Calculated properties

At the PET-OMat-S (machine-learned potential) level, TiNbAl6 (Cmmm) (-1% uniaxial strain along [100]) shows a lowest optical phonon at the zone centre (negative if imaginary) of 149.7 cm⁻¹.